ReCr2O6 in P42/mnm by r2SCAN+U => mean on site force constant (Cr) 354 N/m, mean on site force constant (Re) 641 N/m, mean on site force constant (O) 260 N/m
BaS3 in P-421m, holes by r2SCAN with spin–orbit coupling => Seebeck coefficient at 600 K (doping 1e+18 per cm³) 713 μV/K, Seebeck coefficient at 600 K (doping 1e+19 per cm³) 515 μV/K, Seebeck coefficient at 600 K (doping 1e+20 per cm³) 322 μV/K, Seebeck coefficient at 600 K (doping 1e+21 per cm³) 157 μV/K
TlPd3H in Pm-3m, n-type carriers by HSE06 with spin–orbit coupling => Seebeck coefficient at 600 K (doping 1e+18 per cm³) 15 μV/K, Seebeck coefficient at 600 K (doping 1e+19 per cm³) 15 μV/K, Seebeck coefficient at 600 K (doping 1e+20 per cm³) 15 μV/K, Seebeck coefficient at 600 K (doping 1e+21 per cm³) 10 μV/K
Ru2Mg4LiH13 in P63/mmc by r2SCAN (remark: has imaginary modes) => electronic permittivity 4.27, refractive index 2.07, birefringence 0.120, reflectance below the gap 0.121, electronic polarisability 21.5 Å³ per formula unit, highest polar longitudinal frequency 1998 cm-1